At the r2SCAN level, La2RhIrSn4 (Amm2) shows an absorption cross section per unit volume of a small sphere in water from 400 to 700 nm of 17 μm²/μm³ and an absorption cross section per unit volume of a small sphere in water from 700 to 1350 nm of 8.2 μm²/μm³.
At the r2SCAN+rVV10 level, CuAuTe (C2/m) shows an absorption cross section per unit volume of a small sphere in water from 400 to 700 nm of 13 μm²/μm³ and an absorption cross section per unit volume of a small sphere in water from 700 to 1350 nm of 5.9 μm²/μm³.
According to r2SCAN, V4ZnC2S (P-6m2) has an absorption cross section per unit volume of a small sphere in water from 400 to 700 nm of 16 μm²/μm³ and an absorption cross section per unit volume of a small sphere in water from 700 to 1350 nm of 4.8 μm²/μm³.
At the r2SCAN level, Mg5Pd2Ag (Pbam) shows an absorption cross section per unit volume of a small sphere in water from 400 to 700 nm of 24 μm²/μm³ and an absorption cross section per unit volume of a small sphere in water from 700 to 1350 nm of 2.9 μm²/μm³.
At the r2SCAN level, Mg2Rh5AlSi2 (P4/mbm) shows an absorption cross section per unit volume of a small sphere in water from 400 to 700 nm of 20 μm²/μm³ and an absorption cross section per unit volume of a small sphere in water from 700 to 1350 nm of 5.4 μm²/μm³.
At the r2SCAN level, Cu3MgY2 (#164) shows an absorption cross section per unit volume of a small sphere in water from 400 to 700 nm of 29 μm²/μm³ and an absorption cross section per unit volume of a small sphere in water from 700 to 1350 nm of 6.6 μm²/μm³.
According to r2SCAN, Y4PSe3 (#65) has an absorption cross section per unit volume of a small sphere in water from 400 to 700 nm of 29 μm²/μm³ and an absorption cross section per unit volume of a small sphere in water from 700 to 1350 nm of 12 μm²/μm³.
According to r2SCAN, GaCaGe (#194) has an absorption cross section per unit volume of a small sphere in water from 400 to 700 nm of 13 μm²/μm³ and an absorption cross section per unit volume of a small sphere in water from 700 to 1350 nm of 2.2 μm²/μm³.
According to r2SCAN, Rh5NiZr2 (#55) has an absorption cross section per unit volume of a small sphere in water from 400 to 700 nm of 9.9 μm²/μm³ and an absorption cross section per unit volume of a small sphere in water from 700 to 1350 nm of 4.1 μm²/μm³.
According to r2SCAN, MnNbTa4 (#123) has an absorption cross section per unit volume of a small sphere in water from 400 to 700 nm of 12 μm²/μm³ and an absorption cross section per unit volume of a small sphere in water from 700 to 1350 nm of 4.7 μm²/μm³.
At the r2SCAN level, In2Ag2Pd2ZrMg (#115) shows an absorption cross section per unit volume of a small sphere in water from 400 to 700 nm of 16 μm²/μm³ and an absorption cross section per unit volume of a small sphere in water from 700 to 1350 nm of 6.1 μm²/μm³.
At the r2SCAN level, AuPd2Ti (#123) shows an absorption cross section per unit volume of a small sphere in water from 400 to 700 nm of 7.4 μm²/μm³ and an absorption cross section per unit volume of a small sphere in water from 700 to 1350 nm of 3.9 μm²/μm³.